2H-MoS2 (P63/mmc) doped on the Mo site to Nb/(Nb + Mo) = 12.5% (2.3×10²¹ cm⁻³) (layered bulk, neutral dopants in a periodic supercell, undoped r2SCAN+rVV10 lattice parameters, without SOC) was studied in HSE06 on r2SCAN+rVV10 geometries (remark: not checked against measurements; the band is ill-defined at some k-points), where its ratio of doped to pristine band group velocity at the Fermi level, with supercell folding corrected for equals 1.06, its Fermi-surface spectral weight of the unfolded band equals 82 %, its Nb band character at E_F equals 3.7 % and its fraction of the band on the replaced host atom prior to doping, at the Fermi surface equals 7.7 %. Within TASK on r2SCAN geometries, β-Ga2O3:La (C2/m) with [La] = 3.2×10²¹ cm⁻³ (8.33% of the Ga sites) (dopants: neutral and periodic, site neighbors: 6 O, lattice: undoped r2SCAN, SOC: off) (remark: not checked against measurements) is found to have a conduction band velocity normalized to the undoped band's at the level one electron per dopant would reach (corrected for the dopant array's band folding) of 0.99, an unfolded conduction-band spectral weight at the Fermi level expected for one electron per dopant of 80 %, a lanthanum admixture in the conduction band at the level reached if each dopant gave one electron of 2.1 % and a CB weight on replaced host atom (undoped, at E_F for n = N_dopant) of 4.1 %. Within r2SCAN, Ge:Ga (Fd-3m, [Ga] = 6.8×10²⁰ cm⁻³, 1.56% of Ge sites) (non-SOC calculation, ordered array of neutral impurities, host at its undoped r2SCAN lattice constants, conduction band edge defined at L) (remark: not checked against measurements) is found to have a ratio of doped to pristine band group velocity at the Fermi level, with supercell folding corrected for of 1, a Fermi-surface spectral weight of the unfolded band of 96 %, a Ga band character at E_F of 2.8 % and a fraction of the band on the replaced host atom prior to doping, at the Fermi surface of 1.6 %. 3C-SiC (F-43m) with Ga on 0.926% of the Si sites (4.5×10²⁰ cm⁻³) (periodic array of neutral dopants, at the undoped r2SCAN lattice, no spin-orbit coupling) was studied in LAK on r2SCAN geometries (remark: not checked against measurements; the mass is rough, as the band is strongly mixed), where its ratio of doped to pristine band group velocity at the Fermi level, with supercell folding corrected for equals 0.89. carbon-doped Si3Ge (P-4m2) containing 7.5×10²⁰ cm⁻³ of substitutional C_Si (2.08% of that sublattice) (ordered alloy, periodic array of neutral dopants, site beside 4 Si, at the undoped r2SCAN lattice, site symmetry -42m, no spin-orbit coupling) was studied in r2SCAN (remark: not checked against measurements; another form is close in energy, and other methods may prefer it), where its conduction band velocity normalized to the undoped band's at the level one electron per dopant would reach (corrected for the dopant array's band folding) equals 0.95, its unfolded conduction-band spectral weight at the Fermi level expected for one electron per dopant equals 92 %, its carbon admixture in the conduction band at the level reached if each dopant gave one electron equals 1.7 % and its CB weight on replaced host atom (undoped, at E_F for n = N_dopant) equals 1.5 %. 2H-WS2 (P63/mmc) with As on 1% of the S sites (3.7×10²⁰ cm⁻³) (bulk layered crystal, periodic array of neutral dopants, at the undoped r2SCAN+rVV10 lattice, no spin-orbit coupling) was studied in TASK on r2SCAN+rVV10 geometries (remark: not checked against measurements), where its ratio of doped to pristine band group velocity at the Fermi level, with supercell folding corrected for equals 0.98, its Fermi-surface spectral weight of the unfolded band equals 90 %, its As band character at E_F equals 1.9 % and its fraction of the band on the replaced host atom prior to doping, at the Fermi surface equals 0.3 %. Ge:As (Fd-3m, [As] = 3.4×10²⁰ cm⁻³, 0.781% of Ge sites) (non-SOC calculation, ordered array of neutral impurities, host at its undoped r2SCAN lattice constants, conduction band edge defined at L) was studied in TASK on r2SCAN geometries (remark: not checked against measurements), where its ratio of doped to pristine band group velocity at the Fermi level, with supercell folding corrected for equals 1.03, its Fermi-surface spectral weight of the unfolded band equals 95 %, its As band character at E_F equals 5.1 % and its fraction of the band on the replaced host atom prior to doping, at the Fermi surface equals 0.8 %. Within r2SCAN, SiGe (F-43m) with C on 0.926% of the Si sites (2.2×10²⁰ cm⁻³) (ordered alloy, periodic array of neutral dopants, at the undoped r2SCAN lattice, no spin-orbit coupling) (remark: not checked against measurements) is found to have a conduction band velocity normalized to the undoped band's at the level one electron per dopant would reach (corrected for the dopant array's band folding) of 0.98, an unfolded conduction-band spectral weight at the Fermi level expected for one electron per dopant of 95 %, a carbon admixture in the conduction band at the level reached if each dopant gave one electron of 1.5 % and a CB weight on replaced host atom (undoped, at E_F for n = N_dopant) of 0.4 %. Within r2SCAN, Ti-substituted ZnO (P63mc, Zn-site dopant fraction 2.08%, dopant density 8.8×10²⁰ cm⁻³) (periodic charge-neutral doping, pristine r2SCAN lattice constants, SOC not included) (remark: not checked against measurements) is found to have a ratio of doped to pristine band group velocity at the Fermi level, with supercell folding corrected for of 0.97, a Fermi-surface spectral weight of the unfolded band of 95 %, a Ti band character at E_F of 2.4 % and a fraction of the band on the replaced host atom prior to doping, at the Fermi surface of 0.9 %. Within HSE06 on r2SCAN geometries, tetragonal SnO2 (P42/mnm) with 3.12% of the O atoms replaced by Br (1.7×10²¹ cm⁻³) (periodic array of neutral dopants, at the undoped r2SCAN lattice, site symmetry m, no spin-orbit coupling) (remark: not checked against measurements; another form is close in energy, and other methods may prefer it) is found to have a ratio of doped to pristine band group velocity at the Fermi level, with supercell folding corrected for of 0.99, a Fermi-surface spectral weight of the unfolded band of 94 %, a Br band character at E_F of 2.2 % and a fraction of the band on the replaced host atom prior to doping, at the Fermi surface of 1.5 %. Within r2SCAN, Ge-site-doped SiGe (F-43m) with 3.7×10²⁰ Sn atoms per cm³ (1.56% of that sublattice) (ordered alloy, periodically repeated neutral dopants, lattice constants fixed at the undoped r2SCAN values, no SOC) (remark: not checked against measurements) is found to have a conduction band velocity normalized to the undoped band's at the level one electron per dopant would reach (corrected for the dopant array's band folding) of 1, an unfolded conduction-band spectral weight at the Fermi level expected for one electron per dopant of 99 %, a tin admixture in the conduction band at the level reached if each dopant gave one electron of 0.8 % and a CB weight on replaced host atom (undoped, at E_F for n = N_dopant) of 0.8 %. Within HSE06 on r2SCAN geometries, β-Ga2O3 (C2/m) with Ge on 4.17% of the Ga sites (1.6×10²¹ cm⁻³) (periodic array of neutral dopants, site beside 4 O, at the undoped r2SCAN lattice, site symmetry m, no spin-orbit coupling) (remark: not checked against measurements; another form is close in energy, and other methods may prefer it) is found to have a ratio of doped to pristine band group velocity at the Fermi level, with supercell folding corrected for of 1.03, a Fermi-surface spectral weight of the unfolded band of 94 %, a Ge band character at E_F of 5.9 % and a fraction of the band on the replaced host atom prior to doping, at the Fermi surface of 2.0 %. SnO2 (space group P42/mnm) with 3.12% of the Sn atoms replaced by W (8.6×10²⁰ cm⁻³) (periodic charge-neutral doping, pristine r2SCAN lattice constants, SOC not included) was studied in r2SCAN (remark: not checked against measurements), where its ratio of doped to pristine band group velocity at the Fermi level, with supercell folding corrected for equals 0.96, its Fermi-surface spectral weight of the unfolded band equals 96 %, its W band character at E_F equals 0.9 % and its fraction of the band on the replaced host atom prior to doping, at the Fermi surface equals 1.7 %. crystalline germanium (Fd-3m) doped to 1.4×10²¹ cm⁻³ with substitutional arsenic (3.12 atomic percent) (non-SOC calculation, ordered array of neutral impurities, host at its undoped r2SCAN lattice constants, conduction band edge defined at L) was studied in TASK on r2SCAN geometries (remark: not checked against measurements), where its ratio of doped to pristine band group velocity at the Fermi level, with supercell folding corrected for equals 0.99, its Fermi-surface spectral weight of the unfolded band equals 81 %, its As band character at E_F equals 8.5 % and its fraction of the band on the replaced host atom prior to doping, at the Fermi surface equals 3.1 %. β-Ga2O3 (C2/m) with Ge on 2.5% of the Ga sites (9.5×10²⁰ cm⁻³) (periodic array of neutral dopants, site beside 4 O, at the undoped r2SCAN lattice, site symmetry m, no spin-orbit coupling) was studied in r2SCAN (remark: not checked against measurements; another form is close in energy, and other methods may prefer it), where its ratio of doped to pristine band group velocity at the Fermi level, with supercell folding corrected for equals 1, its Fermi-surface spectral weight of the unfolded band equals 97 %, its Ge band character at E_F equals 3.2 % and its fraction of the band on the replaced host atom prior to doping, at the Fermi surface equals 1.2 %. Within LAK on r2SCAN geometries, Sb-substituted Si3Ge (P-4m2, 4.17% of the Si sublattice, dopant concentration 1.5×10²¹ cm⁻³) (ordered alloy, periodic array of neutral dopants, site beside 2 Si and 2 Ge, at the undoped r2SCAN lattice, site symmetry mm2, no spin-orbit coupling) (remark: not checked against measurements; another form is close in energy, and other methods may prefer it) is found to have a ratio of doped to pristine band group velocity at the Fermi level, with supercell folding corrected for of 0.99, a Fermi-surface spectral weight of the unfolded band of 96 %, a Sb band character at E_F of 8.6 % and a fraction of the band on the replaced host atom prior to doping, at the Fermi surface of 3.0 %.